When 4H-zinc(II) sulfide (+3.6% shear deformation between [0001] and [1-100]) is calculated with hybrid DFT (HSE06), the computed minimum direct band gap is 3.264 eV, the E_strain is 2.413 meV per atom and the tangential stress is 1.062 GPa. As measured, unstrained ZnS (4H, P63mc) has a band gap of 3.85 eV.
We ran MACE-MPA-0 (machine-learned potential) on Ta3W3Mo2 (Cmm2) and found that its E_form is -0.05 eV per atom.
When HfAgZn6 (P4/mmm) is calculated with hybrid DFT (HSE06), the computed bandgap is 0.00 eV.
When ordered Zr2In0.5Ga0.5 (C2/m) is calculated with DFT (r2SCAN) (remark: doubtful: the average over energy may be far from the value at the Fermi level itself, and can even change the other way), the N(E) within ~0.2 eV of E_F is 0.634 states/eV per atom.
We ran MACE-MPA-0 (machine-learned potential) on ordered Sr0.5Ca0.5S0.5Se0.5 (R3m) and found that its bulk modulus is 48 GPa.
We ran MS0 on Ta2VS6 (P-31m) and found that its N(E) within ~0.2 eV of E_F is 0.327 states/eV per atom, its spin polarization P close to the Fermi level is 8.06 % and its highest spin magnetic moment among all atomic sites is 1.674 μB.
We ran TPSS on Ta2O5 (Cmmm) (started as Cmmm) and found that its E_form is -2.82 eV per atom. As measured, Ta2O5 (phase not stated) has a formation enthalpy of -2090.9 kJ/mol (298 K).
We ran DFT (PBEsol) on Ti6Bi2P (P-62m) and found that its N(E) within ~0.2 eV of E_F is 0.929 states/eV per atom.
When PbMoF6 (P312) (+3% strain along [0001], no Poisson relaxation) is calculated with sX-LDA, the highest spin magnetic moment among all atomic sites is 1.808 μB.
We ran r²SCAN+rVV10 on Ru4Co5 (I4/mmm) and found that its N(E) within ~0.2 eV of E_F is 0.886 states/eV per atom, its spin polarization P close to the Fermi level is -18.91 % and its highest spin magnetic moment among all atomic sites is 1.971 μB.
When Ag5Al4 (Immm) is calculated with PET-OMAD-S (machine-learned potential), the E_form is -0.08 eV per atom.
We ran vdW-DF2 on ordered Sn0.4Ge0.6Se (Immm) (-1.5% (001) biaxial strain) and found that its volume is 27.4 Å³ per atom.
When Ti5NbC2 (Pm) is calculated with rMS-RPBEl, the N(E) within ~0.2 eV of E_F is 0.707 states/eV per atom.
We ran DFT (r2SCAN) on Ti2CoPd2Si4 (P-3m1) and found that its C33 is 229.0 GPa and its Hill-averaged Poisson ratio is 0.427.
When CsTaCl3 (P63/mmc) is calculated with PET-OMat-S (machine-learned potential), the volume is 28.8 Å³ per atom.
We ran PET-MAD-S 1.6 (machine-learned potential) on Mo3Au2 (I4/mmm) and found that its min. optical phonon freq. at Γ (imag. as negative) is 92.52 cm-1.